Within HSE06, Al on Si's site next to Cl on C's site in 4H-SiC (space group P63mc) (in its lowest form at each charge) (remark: not checked against measurements) is found to have a defect relaxation volume for q = 0 of 14.5 Å^3, a formation energy sensitivity to equibiaxial tensile strain in the (001) plane for the defect with charge 0, ∂E_form/∂ε of -448 meV/%, a rate of change of the formation energy with uniaxial-stress tensile strain along [100], q = 0, lowest value over orientations of -192 meV/% and a strain sensitivity of the defect formation energy under [100] uniaxial tensile stress, signed maximum over orientations (q = 0) of -148 meV/%.

The C-La pair (C_{O}–La_{Al}) in α-Al2O3 (space group R-3c) (most favourable atomic arrangement for each defect charge) was studied in DD-r2SCAN (remark: not checked against measurements), where its V_rel (q = -1, EF = VBM) equals 24.7 Å^3 and its relaxation volume (charge state -1, electron reservoir at the CBM) equals 16.6 Å^3.

Within r2SCAN, interstitial C in zinc-blende InP (space group F-43m) (in the lowest form on its migration path) (remark: this method missed its lab check) is found to have a defect relaxation volume for q = 0 of 15.7 Å^3.

The B-Ca pair (B_{Al}–Ca_{Al}) in aluminum nitride AlN (most favourable atomic arrangement for each defect charge) was studied in DD-r2SCAN (remark: not checked against measurements), where its defect relaxation volume for q = 0 equals 8.4 Å^3, its formation energy sensitivity to equibiaxial tensile strain in the (001) plane for the defect with charge 0, ∂E_form/∂ε equals -246 meV/%, its rate of change of the formation energy with uniaxial-stress tensile strain along [100], q = 0, lowest value over orientations equals -132 meV/% and its strain sensitivity of the defect formation energy under [100] uniaxial tensile stress, signed maximum over orientations (q = 0) equals 1 meV/%.

The Al-K pair (Al_{Si}–K_{i}) in quartz (SiO2) (space group P3221) (most favourable atomic arrangement for each defect charge) was studied in r2SCAN (remark: depends on the cell's size; not checked against measurements), where its defect relaxation volume for q = 0 equals 44.2 Å^3, its formation energy sensitivity to equibiaxial tensile strain in the (001) plane for the defect with charge 0, ∂E_form/∂ε equals -213 meV/%, its rate of change of the formation energy with uniaxial-stress tensile strain along [100], q = 0, lowest value over orientations equals -124 meV/% and its strain sensitivity of the defect formation energy under [100] uniaxial tensile stress, signed maximum over orientations (q = 0) equals -66 meV/%.

Within PBEsol, Ta at an interstitial site (Ta_{i}) in α-CaF2 (most stable configuration on the diffusion path) (remark: not checked against measurements) is found to have a V_rel (q = +2, EF = VBM) of 20.6 Å^3 and a relaxation volume (charge state +2, electron reservoir at the CBM) of 42.3 Å^3.

The N-Zn pair (N_{O}–Zn_{Ga}) in monoclinic Ga2O3 (most favourable atomic arrangement for each defect charge) was studied in DD-r2SCAN (remark: not checked against measurements), where its defect relaxation volume for q = 0 equals 5.9 Å^3, its formation energy sensitivity to equibiaxial tensile strain in the (001) plane for the defect with charge 0, ∂E_form/∂ε equals -228 meV/% and its strain derivative of the defect formation energy under uniaxial tension along [100], charge state 0 equals -121 meV/%.

Within DD-r2SCAN, Ag on Zn's site next to Al on Zn's site in wurtzite ZnO (space group P63mc) (in its lowest form at each charge) (remark: not checked against measurements) is found to have a V_rel (q = +1, EF = VBM) of 3.9 Å^3, a relaxation volume (charge state +1, electron reservoir at the CBM) of 6.4 Å^3, a dE_f/dε_∥ ((001) biaxial strain, tension positive, charge state +1, EF = E_VBM) of -116 meV/%, a minimum ∂E_form/∂ε over orientations, uniaxial tension along [100] with lateral relaxation, charge state +1, Fermi level at Ev of -55 meV/% and a maximum strain derivative of the defect formation energy over orientations, uniaxial tension along [100], charge state +1, Fermi level at the VBM of -13 meV/%.

The vacancy-H pair (V_{Se}–H_{i}) in zinc selenide ZnSe (most favourable atomic arrangement for each defect charge) was studied in r2SCAN (remark: not checked against measurements), where its V_rel (q = -1, EF = VBM) equals -18.5 Å^3, its relaxation volume (charge state -1, electron reservoir at the CBM) equals -29.0 Å^3, its minimum dE_f/dε over defect orientations for biaxial tensile strain in the (001) plane, q = -1, EF at the VBM equals 11 meV/%, its maximum dE_f/dε over defect orientations for biaxial tensile strain in the (001) plane, q = -1, EF at the VBM equals 165 meV/%, its minimum ∂E_form/∂ε over orientations, uniaxial tension along [110] with lateral relaxation, charge state -1, Fermi level at Ev equals 6 meV/% and its maximum strain derivative of the defect formation energy over orientations, uniaxial tension along [110], charge state -1, Fermi level at the VBM equals 85 meV/%.

Within r2SCAN, the S-H pair (S_{O}–H_{i}) in baddeleyite-type HfO2 (most favourable atomic arrangement for each defect charge) (remark: not checked against measurements) is found to have a V_rel (q = +3, EF = VBM) of 8.8 Å^3, a relaxation volume (charge state +3, electron reservoir at the CBM) of 11.4 Å^3, a dE_f/dε_∥ ((001) biaxial strain, tension positive, charge state +3, EF = E_VBM) of -214 meV/% and a strain derivative of the defect formation energy under uniaxial tension along [100], charge state +3, Fermi level at the VBM of 2 meV/%.

S bound to the Sc vacancy in Sc-Al compound ScAl (space group Pm-3m) (S with 7 Sc and 3 Al neighbors, one Al leaving its site to form the antisite Al_Sc) was studied in r2SCAN (remark: rough, from a coarse k-mesh), where its relaxation volume ΔV_rel equals -3.7 Å^3.

Within r2SCAN, a Nb-for-Ga substitution (Nb_{Ga}) in CuAu-I ordered InGaAs2 (space group P-4m2) (ordered phase of the alloy, minimum-energy defect configuration at each q) (remark: not checked against measurements) is found to have a defect relaxation volume for q = 0 of 7.9 Å^3, a formation energy sensitivity to equibiaxial tensile strain in the (001) plane for the defect with charge 0, ∂E_form/∂ε of -46 meV/% and a formation-energy slope versus tensile strain under uniaxial stress along [100] of the tetragonal cell, q = 0 of -23 meV/%.

Within HSE06, the F-Sc pair (F_{O}–Sc_{Mg}) in magnesium oxide MgO (most favourable atomic arrangement for each defect charge) (remark: the spin is unsure; not checked against measurements) is found to have a defect relaxation volume for q = 0 of 13.3 Å^3.

A Cu-for-Cd substitution (Cu_{Cd}) in cadmium telluride CdTe (most favourable atomic arrangement for each defect charge) was studied in DD-r2SCAN (remark: not checked against measurements), where its V_rel (q = -1, EF = VBM) equals -23.6 Å^3, its relaxation volume (charge state -1, electron reservoir at the CBM) equals -37.0 Å^3, its dE_f/dε_∥ ((001) biaxial strain, tension positive, charge state -1, EF = E_VBM) equals 41 meV/% and its strain derivative of the defect formation energy under uniaxial tension along [110], charge state -1, Fermi level at the VBM equals 20 meV/%.

The C-Mg pair (C_{Si}–Mg_{Si}) in beta-Si3N4 (most favourable atomic arrangement for each defect charge) was studied in HSE06 (remark: not checked against measurements), where its V_rel (q = -1, EF = VBM) equals 4.9 Å^3 and its relaxation volume (charge state -1, electron reservoir at the CBM) equals 2.7 Å^3.

The Se-Sn pair (Se_{Si}–Sn_{Si}) in Si (most favourable atomic arrangement for each defect charge) was studied in HSE06, where its defect relaxation volume for q = 0 equals 14.7 Å^3, its formation energy sensitivity to equibiaxial tensile strain in the (001) plane for the defect with charge 0, ∂E_form/∂ε equals -113 meV/%, its rate of change of the formation energy with uniaxial-stress tensile strain along [110], q = 0, lowest value over orientations equals -70 meV/% and its strain sensitivity of the defect formation energy under [110] uniaxial tensile stress, signed maximum over orientations (q = 0) equals -36 meV/%.

Within r2SCAN, F hopping between interstitial positions in hafnium boride HfB2 (space group P6/mmm) (at the highest-energy saddle point for 3D diffusion, F coordinated by 2 B) (remark: rough, from a coarse k-mesh) is found to have a relaxation volume ΔV_rel of 13.9 Å^3.

Within r2SCAN, Ar trapped at a vacancy in Ta (space group Im-3m) (Ar next to 9 Ta) (remark: rough, from a coarse k-mesh) is found to have a relaxation volume ΔV_rel of 4.8 Å^3.

Within PBEsol, Ti at an interstitial site (Ti_{i}) in cubic Y2O3 (space group Ia-3) (most stable configuration on the diffusion path) (remark: not checked against measurements) is found to have a V_rel (q = +2, EF = VBM) of 9.1 Å^3 and a relaxation volume (charge state +2, electron reservoir at the CBM) of 17.3 Å^3.

A Pt-for-Ga substitution (Pt_{Ga}) in gallium phosphide GaP (most favourable atomic arrangement for each defect charge) was studied in r2SCAN (remark: the spin is unsure; not checked against measurements), where its V_rel (q = +1, EF = VBM) equals -1.5 Å^3, its relaxation volume (charge state +1, electron reservoir at the CBM) equals -4.6 Å^3, its minimum dE_f/dε over defect orientations for biaxial tensile strain in the (001) plane, q = +1, EF at the VBM equals -53 meV/%, its maximum dE_f/dε over defect orientations for biaxial tensile strain in the (001) plane, q = +1, EF at the VBM equals 134 meV/%, its minimum ∂E_form/∂ε over orientations, uniaxial tension along [110] with lateral relaxation, charge state +1, Fermi level at Ev equals -26 meV/% and its maximum strain derivative of the defect formation energy over orientations, uniaxial tension along [110], charge state +1, Fermi level at the VBM equals 66 meV/%.

Pt at an interstitial site (Pt_{i}) in gallium arsenide GaAs (most favourable atomic arrangement for each defect charge) was studied in r2SCAN, where its defect relaxation volume for q = 0 equals 17.5 Å^3, its formation energy sensitivity to equibiaxial tensile strain in the (001) plane for the defect with charge 0, ∂E_form/∂ε equals -91 meV/%, its rate of change of the formation energy with uniaxial-stress tensile strain along [110], q = 0, lowest value over orientations equals -46 meV/% and its strain sensitivity of the defect formation energy under [110] uniaxial tensile stress, signed maximum over orientations (q = 0) equals -43 meV/%.

Within DD-r2SCAN, the Si-vacancy pair (Si_{As}–V_{B}) in zinc-blende BAs (most favourable atomic arrangement for each defect charge) (remark: not checked against measurements) is found to have a V_rel (q = -1, EF = VBM) of -3.2 Å^3, a relaxation volume (charge state -1, electron reservoir at the CBM) of -2.2 Å^3, a minimum dE_f/dε over defect orientations for biaxial tensile strain in the (001) plane, q = -1, EF at the VBM of 7 meV/%, a maximum dE_f/dε over defect orientations for biaxial tensile strain in the (001) plane, q = -1, EF at the VBM of 121 meV/%, a minimum ∂E_form/∂ε over orientations, uniaxial tension along [110] with lateral relaxation, charge state -1, Fermi level at Ev of -42 meV/% and a maximum strain derivative of the defect formation energy over orientations, uniaxial tension along [110], charge state -1, Fermi level at the VBM of 81 meV/%.

N on O's site next to Nb on Zr's site in monoclinic ZrO2 (space group P21/c) (in its lowest form at each charge) was studied in HSE06 (remark: the pair may not be bound; not checked against measurements), where its V_rel (q = -2, EF = VBM) equals 3.4 Å^3 and its relaxation volume (charge state -2, electron reservoir at the CBM) equals 4.5 Å^3.

The Ge-N pair (Ge_{Ga}–N_{i}) in gallium nitride GaN (most favourable atomic arrangement for each defect charge) was studied in HSE06 (remark: not checked against measurements), where its defect relaxation volume for q = 0 equals 10.9 Å^3, its formation energy sensitivity to equibiaxial tensile strain in the (001) plane for the defect with charge 0, ∂E_form/∂ε equals -229 meV/%, its rate of change of the formation energy with uniaxial-stress tensile strain along [100], q = 0, lowest value over orientations equals -114 meV/% and its strain sensitivity of the defect formation energy under [100] uniaxial tensile stress, signed maximum over orientations (q = 0) equals -5 meV/%.